Sr6YGa(BO3)6 (R-3) by DFT (r2SCAN) => field gradient Vzz (Ga) 0.71 ×10²¹ V/m², field gradient's asymmetry (Ga) 0.00, quadrupole coupling size (Ga) 2.94 MHz, highest NQR line (Ga) 1.47 MHz, field gradient Vzz (B) 2.67 ×10²¹ V/m², field gradient's asymmetry (B) 0.20
CrU₂Se₆ (P2₁/c, #14) by DFT (r2SCAN) => field gradient Vzz (Cr) 2.06 ×10²¹ V/m², field gradient's asymmetry (Cr) 0.28, quadrupole coupling size (Cr) 7.48 MHz, highest NQR line (Cr) 3.79 MHz